With r2SCAN+U+rVV10, we obtain for iron(II) hydrazinium sulfate [P-1] a Vzz(Fe) of 20.9 ×10²¹ V/m², a Fe-site field-gradient asymmetry parameter of 0.31, a Vzz(S) of 0.77 ×10²¹ V/m², a S-site field-gradient asymmetry parameter of 0.69, a S NQCC (absolute value) of 1.30 MHz and a frequency of the uppermost S NQR line of 0.699 MHz.
With r2SCAN meta-GGA, we obtain for Ba8Pd4Sc3O18 [Pm-3m] a saturation magnetization of 0.021 T and a P(EF) of -88 %.
With r2SCAN+rVV10, we obtain for ordered Ba0.5Sr0.5PtAs [P-3m1] a color coordinate L* of 73, an a* (CIELAB colour) of 10, a CIELAB b* (+ yellow, − blue) of 11 and a chroma in the CIE L*a*b* colour space of 15.
Calculations on Rb3Sc3US8 [R-3m] with HSE06 hybrid DFT yield a calculated lowest direct bandgap of 2.38 eV.
With r2SCAN meta-GGA, we obtain for Ho2O2Se [P-3m1] a me* of 0.63 mₑ.
Calculations on TlCuF4 [I4/mcm] with r2SCAN meta-GGA yield a magnetic moment on the thallium atom of -0.08 Bohr magnetons and a magnetic moment on the copper atom of 0.68 Bohr magnetons.
With r2SCAN shifted to the HSE06 gap, we obtain for Ca(BF4)F [C2/c] a long-wavelength refractive index of 1.32, a high-frequency dielectric constant of 1.76, an index of refraction at 589 nm of 1.33, a static electronic birefringence of 0.027, an optical anisotropy Δn (589 nm) of 0.028 and an Abbe number Vd of 120.
With r2SCAN meta-GGA, we obtain for Fe3NiB2 [Fmm2] a reflectivity at 450 nm of 53 %, a reflectivity at 550 nm of 53 %, a reflectivity at 633 nm of 53 % and a reflectivity at 650 nm of 53 %.
With r2SCAN meta-GGA, we obtain for Pr2Zn17 [P63/mmc] a DOS at the Fermi level of 0.23 per eV per atom.
With r2SCAN meta-GGA, we obtain for Ca3Sn5 [Cmcm] an intraband plasma frequency of 3.20 eV, a Fermi velocity vF (rms) of 5.54 ×10⁵ m/s, a ρ·λ of 28.4 ×10⁻¹⁶ Ω m², a minimum plasma frequency of 2.76 eV, an ωp,max of 3.49 eV and a resistivity × MFP along the best axis of 25.1 ×10⁻¹⁶ Ω m².
Calculations on Rb2CuF6 [I4/mmm] with r2SCAN meta-GGA yield a mean Rb Bader volume of 24.5 Å³, a mean Cu Bader volume of 6.3 Å³ and a mean F Bader volume of 15.3 Å³.
Calculations on Tb4CoCd [F-43m] with r2SCAN meta-GGA yield an imaginary part of the interband dielectric function at 0.5 eV of 79, an imaginary part of the interband dielectric function at 0.75 eV of 52, an imaginary part of the interband dielectric function at 1 eV of 44, an imaginary part of the interband dielectric function at 1.25 eV of 34, an imaginary part of the interband dielectric function at 1.5 eV of 25 and an imaginary part of the interband dielectric function at 2 eV of 20.
With r2SCAN+U, we obtain for Co3Mn3Sb2O16 [P1] a Mn-projected spin moment magnitude from a calculation with spin-orbit coupling of 2.62 Bohr magnetons.
Calculations on Sc5Sn2Bi2 [Cmce] with r2SCAN meta-GGA yield a DOS at the Fermi level of 0.61 per eV per atom.
Calculations on Hf2Pd3Ag [P4mm] with r2SCAN meta-GGA yield a Hf–Pd nearest-neighbor distance of 2.74 Å, a first-neighbor distance r(Pd–Pd) of 2.82 Å and a Pd–Ag nearest-neighbor distance of 2.84 Å.
With r2SCAN meta-GGA, we obtain for Zr2IrGe2 [P4/mbm] an Ir–Ge nearest-neighbor distance of 2.48 Å and a Zr–Ge nearest-neighbor distance of 2.76 Å.